{"formula": "ScO", "sg": "R-3m", "case": "(11-20) surface, 4.9 Å film", "xc": "N12", "remark": "doubtful: it includes the strain energy of another functional's geometry", "specific surface energy [J/m²]": 1.23}